We ran G0W0@r²SCAN on monoclinic Ti<sub>2</sub>CaN<sub>2</sub>Cl<sub>4</sub> [C2/m] and found that its calculated excess of the least direct gap over the band gap by G0W0, before the exciton is 0.13 eV. We ran r²SCAN+U on tetragonal FeCo<sub>3</sub>K<sub>4</sub>O<sub>8</sub> [P4mm] and found that its largest atomic moment is 3.64 μB and its magnetisation is 0.05 T. We ran r²SCAN+U on trigonal CoF<sub>2</sub> [P-3m1] and found that its calculated least direct gap is 3.95 eV. When triclinic Au<sub>3</sub>BiI<sub>4</sub>Br<sub>2</sub> [P-1] is calculated with HSE06, the calculated band gap is 1.48 eV. We ran PBE on monoclinic Cs<sub>2</sub>SiTe<sub>3</sub> [C2/m] and found that its calculated least direct gap is 0.84 eV. We ran r²SCAN+rVV10 on monoclinic MoCu<sub>2</sub>O<sub>4</sub> [C2/c] and found that its magnetic moment is 0.00 μB/atom. We ran r²SCAN on Th7Al3 [P63mc] (no spin) and found that its volume is 29.8 Å³/atom. We ran r²SCAN+rVV10 on cubic BiLiRb<sub>2</sub>Br<sub>6</sub> [Fm-3m] and found that its volume is 33.1 Å³/atom.